DFT results

NdBi2O4Cl in P4/mmm, (114) surface, ending in BiO2 over NdCl by r2SCAN (remark: 4f levels left out) -> E − E<sub>VBM</sub> of occupied surface states 0.44 eV, half the trace of the surface stress tensor (tensile positive) -0.6 N/m
rhombohedral TlLuSe<sub>2</sub> (01-12) surface in R-3m, rhombohedral, Se termination above TlLu, from the bulk band edges by r²SCAN+rVV10 -> EA 3.95 eV
tetragonal ordered Mg<sub>0.25</sub>Hg<sub>0.25</sub>Zn<sub>0.5</sub>Se in I-42m, tetragonal, missing selenium atom by DD-RSH-CAM -> (2+/0) thermodynamic transition level above the valence band edge 1.24 eV, (2+/0) thermodynamic transition level below the conduction band edge 1.29 eV
monoclinic Sr<sub>2</sub>PtIn<sub>2</sub> (001) surface in C2/m, monoclinic, In termination above Sr by r2SCAN -> WF 3.12 eV